At the r2SCAN+rVV10 level, Li2Pb2WO6 (space group P-3) shows an electron density of states mass of 1.2 m_e, an effective density of conduction states at 300 K of 3.4e+19 per cm³, a distance to the next conduction band of 0.46 eV, a hole mass of 1.3 m_e, a hole density of states mass of 1.2 m_e and an effective density of valence states at 300 K of 3.4e+19 per cm³.
According to r2SCAN meta-GGA, Au3Zn (space group Cmce) has a states at the Fermi level per eV per atom of its element (Au 5d) of 0.053 and a states at the Fermi level per eV per atom of its element (Zn 3d) of 0.003.
According to r2SCAN+rVV10, ZnAlSb2 (space group I-42d) has a nearest neighbours (Zn–Sb) of 2.62 Å and a nearest neighbours (Al–Sb) of 2.66 Å.
According to r2SCAN+U, BaNiTeO6 (space group P312) has a shear modulus of 47.7 GPa, a Young's modulus of 124 GPa, a Poisson ratio of 0.30, a density of 5.40 g/cm³, a hydrostatic bulk modulus of 102 GPa and a universal anisotropy index of 0.99.